DFT results

[GGA-PBEsol] trigonal Al2 C4 Nb5 Ti1 (space group P3m1): lowest optical phonon at the zone centre (negative if imaginary) = 66.16 cm⁻¹, resistivity from phonons at 300 K (in the basal plane) = 30.05 μΩ cm, resistivity from phonons at 300 K (along c) = 142.2 μΩ cm, electron-phonon coupling constant λ = 0.383, electrons' mean free path at 300 K = 6.210 nm